Q: What does PET-MAD-S 1.6 (machine-learned potential) give for CaHfP (space group P4/nmm)?
A: The elastic tensor component C44 is 60.57 GPa, the isotropic Poisson ratio (VRH) is 0.220, the polycrystalline longitudinal sound velocity is 4.906 km s⁻¹, the transverse acoustic velocity vT in polycrystalline form is 2.939 km s⁻¹ and the Debye temperature ΘD from the average sound velocity is 348.8 K.